Computed values

r2SCAN+rVV10 run on orthorhombic AuSn₄ (010)/tetragonal Bi₂OS₂ (001) finished: shortest interatomic distance across the interface = 2.53 Å, interfacial dipole = 0.0610 eV
r2SCAN+rVV10 run on cubic BP (110)/tetragonal SnO₂ (110) finished: ideal work of separation = 1.72 J/m2, shortest interatomic distance across the interface = 1.39 Å, interfacial dipole = -0.647 eV